Computed values

rhombohedral Ge$_7$Si$_4$C$_3$ (space group No. 160) was studied in BEEF-vdW, where its electronic DOS in a window of about ±0.4 eV centered on the Fermi energy equals 0.082 states/eV per atom.
cubic NbB$_{12}$ (space group No. 225) was studied in HSE06, where its electronic DOS in a window of about ±0.4 eV centered on the Fermi energy equals 0.121 states/eV per atom.
Within r2SCAN+rVV10, monoclinic HfNbSe$_3$Te (space group No. 6) is found to have an electronic DOS in a window of about ±0.4 eV centered on the Fermi energy of 0.472 states/eV per atom.
cubic MnAu (space group No. 221) was studied in PBEsol (remark: doubtful: the cell's symmetry or starting geometry may have kept it from a lower structure), where its electronic DOS in a window of about ±0.4 eV centered on the Fermi energy equals 0.599 states/eV per atom, its maximum local spin moment equals 3.752 μ_B, its MAE (positive for easy axis) equals 0.000 meV per atom, its magneto-crystalline anisotropy energy (MAE) per volume (positive values favour an easy axis) equals 0.000 MJ/m³ and its orbital moment m$_{orb}$ of the most strongly magnetic element equals -0.016 μ_B. Measurements on MnAu (distorted CsCl type, P4/mmm) find an ordered moment of 3.5 μB (for Mn).
Within PBEsol, cubic Zr$_4$Pt$_7$Ge$_6$ (space group No. 229) is found to have an electronic DOS in a window of about ±0.4 eV centered on the Fermi energy of 0.728 states/eV per atom.
Within HSE06, InPd4BiSb2 (space group P1) is found to have an electronic DOS in a window of about ±0.4 eV centered on the Fermi energy of 0.339 states/eV per atom.
orthorhombic Co$_5$CuTi$_6$ (space group No. 65) (+2% equibiaxial strain in (100), other strain components zero) was studied in PBEsol, where its electronic DOS in a window of about ±0.4 eV centered on the Fermi energy equals 1.142 states/eV per atom, its spin polarisation in the vicinity of the Fermi level equals 11.69 %, its maximum local spin moment equals 0.822 μ_B, its strain energy per atom equals 12.17 meV per atom and its avg. in-plane stress (+ = tension) equals 7.309 GPa.
trigonal NbW$_2$MoS$_8$ (space group No. 156) (+2.4% [1$\bar{1}$00] uniaxial strain, lateral dimensions fixed) was studied in HSE06, where its electronic DOS in a window of about ±0.4 eV centered on the Fermi energy equals 0.171 states/eV per atom.
Within LDA, monoclinic Ir$_2$Bi$_5$O$_{12}$ (space group No. 12) ([001]–[010] shear strain: +1.5%) is found to have an electronic DOS in a window of about ±0.4 eV centered on the Fermi energy of 0.324 states/eV per atom.
Within r2SCAN+SOC, orthorhombic Ru$_2$TaVO$_8$ (space group No. 44) (biaxially strained by +1.2% in the (010) plane) is found to have an electronic DOS in a window of about ±0.4 eV centered on the Fermi energy of 0.430 states/eV per atom.
Within AM05, monoclinic Ru$_5$Co$_2$ (space group No. 12) (spin spiral with a rotation angle of 120°) is found to have an electronic DOS in a window of about ±0.4 eV centered on the Fermi energy of 1.383 states/eV per atom, a maximum local spin moment of 0.786 μ_B and a ΔE with respect to the parallel-spin start of 101.1 meV per Co atom.
tetragonal CrPd$_6$In (space group No. 123) (ε_[100] = +0.5%, uniaxial) was studied in PBEsol, where its electronic DOS in a window of about ±0.4 eV centered on the Fermi energy equals 0.912 states/eV per atom, its maximum local spin moment equals 2.767 μ_B, its strain energy per atom equals 0.109 meV per atom and its applied uniaxial stress (σ > 0 for tension) equals 0.472 GPa.